## S₀.₅Ga₀.₂Ge₀.₁₆Se₀.₁₄ glass
r2SCAN+rVV10 results
remark: a learned potential made the glass
density d: 3.40 g/cc

## amorphous Ta65Bi13Si9Te13 oxide
r2SCAN+rVV10 results
remark: a learned potential made the glass
volumetric mass density: 6.937 g/cc
modulus of elasticity in tension: 74.382 GPa
⟨CN_cation⟩: 5.238
bond length (mean): 1.977 Å
formation energy E_f: -2.636 eV per atom

## glassy Fe₀.₄₉Co₀.₂₇B₀.₂₄
DFT (r2SCAN) results
remark: a learned potential made the glass
density d: 7.61 g/cc

## Te₀.₆₇Ge₀.₂₄Ag₀.₀₉ glass
r2SCAN+rVV10 results
remark: a learned potential made the glass
volumetric mass density: 5.884 g/cc
modulus of elasticity in tension: 25.542 GPa
average atomic coordination: 3.093
bond length (mean): 2.774 Å
formation energy E_f: 0.059 eV per atom

## Zn₀.₆₁Hf₀.₂₄Mg₀.₁₅O₁.₂₄ glass
r2SCAN+rVV10 results
remark: a learned potential made the glass
volumetric mass density: 6.381 g/cc
modulus of elasticity in tension: 105.456 GPa
⟨CN_cation⟩: 4.657
bond length (mean): 2.021 Å
formation energy E_f: -2.390 eV per atom

## Se₀.₄₇S₀.₃₄Sb₀.₁₉ glass
r2SCAN+rVV10 results
remark: a learned potential made the glass
density d: 4.07 g/cc

## glassy Fe₀.₇₃B₀.₁₆Ta₀.₁₁
DFT (r2SCAN) results
remark: a learned potential made the glass
volumetric mass density: 9.025 g/cc
average atomic coordination: 12.235
bond length (mean): 2.544 Å
formation energy E_f: 0.048 eV per atom

## Si₀.₅₅Al₀.₃₇Ti₀.₀₈O₁.₈₁ glass
a learned potential results
volumetric mass density: 2.469 g/cc
atomic density: 71.795 atoms/nm³
⟨CN_cation⟩: 4.151

## yttrium silicon oxynitride glass (Y₀.₈₃Si₀.₁₇O₀.₇₄₄N₀.₅₆₁)
r2SCAN+rVV10 results
remark: a learned potential made the glass
density d: 4.89 g/cc

## amorphous Ge12Si9S79
r2SCAN+rVV10 results
remark: a learned potential made the glass
volumetric mass density: 2.188 g/cc
modulus of elasticity in tension: 9.723 GPa
average atomic coordination: 2.420
bond length (mean): 2.153 Å
formation energy E_f: -0.252 eV per atom

## glassy Fe₀.₅₆Hf₀.₁₈Si₀.₁₆Ta₀.₁
DFT (r2SCAN) results
remark: a learned potential made the glass
density d: 10.1 g/cc

## glassy Zr₀.₅₄Ca₀.₄₆
DFT (r2SCAN) results
remark: a learned potential made the glass; the alloy has partly unmixed
density d: 3.51 g/cc

## Te₀.₅Ge₀.₃₄Se₀.₁₆ glass
r2SCAN+rVV10 results
remark: a learned potential made the glass
volumetric mass density: 5.149 g/cc
modulus of elasticity in tension: 20.190 GPa
average atomic coordination: 2.690
bond length (mean): 2.602 Å
formation energy E_f: 0.001 eV per atom

## La₀.₆Zr₀.₄O₁.₇ glass
r2SCAN+rVV10 results
remark: a learned potential made the glass
density d: 6.00 g/cc

## amorphous Co75P13Fe12
DFT (r2SCAN) results
remark: a learned potential made the glass; some cells are partly ordered
density d: 8.23 g/cc

## silicon barium magnesium oxynitride glass (Si₀.₇₂Ba₀.₁₉Mg₀.₀₉O₀.₅₄₅N₀.₇₈₄)
r2SCAN+rVV10 results
remark: a learned potential made the glass
density d: 3.47 g/cc